Calculated properties

- K2MgPuS4 (space group P2/m): DFT (r2SCAN) magnetization M 0.5 μB per atom
- Ta2Mn5AlB2 (space group P4/mbm): DFT (r2SCAN) magnetization M 0.7 μB per atom
- Ba2MgNbO6 (space group Fm-3m): DFT (r2SCAN) magnetization M 0.1 μB per atom
- Ac2FeIrO8 (space group P-1): r2SCAN+U magnetization M 0.0 μB per atom
- Cr2SeS3 (space group P3m1): r2SCAN+rVV10 magnetization M 0.0 μB per atom
- Tl2ReBr2Cl4 (space group I4/mmm): r2SCAN+rVV10 magnetization M 0.0 μB per atom
- LaY3In4 (space group Pmma): DFT (r2SCAN) magnetization M 0.0 μB per atom
- Sc2MgCrC (space group P4/mmm): DFT (r2SCAN) magnetization M 0.4 μB per atom
- La4AgTe2Se (space group P2/m): r2SCAN+rVV10 magnetization M 0.1 μB per atom
- RbNp2Br7 (space group Cmmm): r2SCAN+rVV10 magnetization M 0.8 μB per atom
- Ba2Sr6Ni (space group Fm-3m): DFT (r2SCAN) magnetization M 0.1 μB per atom
- Cs2KRuCl6 (space group Fm-3m): r2SCAN+rVV10 magnetization M 0.1 μB per atom
- SrCa5 (space group Amm2): DFT (r2SCAN) magnetization M 0.0 μB per atom
- ZnGa2VO6 (space group C2/c): r2SCAN+U magnetization M 0.1 μB per atom
- Nb4MoSe9S (space group R3m): r2SCAN+rVV10 magnetization M 0.2 μB per atom
- La6PdIn2 (space group P-62m): DFT (r2SCAN) magnetization M 0.1 μB per atom